Calculated properties

fluorinated α-Al2O3(0001), with 15.3 F per nm², reaction Al* + F* + HI(g) → AlI* + HF(g) at a top Al atom (originally bonded to 3 O and 3 F), 1.37 nm² cell by HSE06-D3(BJ)//r²SCAN+rVV10 (remark: not checked against measurements) → reaction energy of the ligand's uptake 1.54 eV
a-AlF<sub>3</sub>, reaction Al(acac)* + F* + Hacac(g) → Al(acac)2* + HF(g) at a top Al atom (originally bonded to 5 F), simulation cell with a 1.39 nm² cross-section parallel to the surface by rev-vdW-DF2//r²SCAN+rVV10 (remark: not checked against measurements; crowded by its periodic images; one site of one small amorphous model) → reaction energy of the ligand's uptake -0.49 eV
a-HfO<sub>2</sub> with 6.7 F/nm², reaction HfH3* + F* + H2(g) → HfH4* + HF(g) at a top Hf atom (originally bonded to 5 F and 1 O), simulation cell with a 1.19 nm² cross-section parallel to the surface by RPBE//r²SCAN+rVV10 (remark: not checked against measurements; one patch of a glass that a learned potential made; the surface is metastable, as it has a lower form) → reaction energy of the ligand's uptake 1.58 eV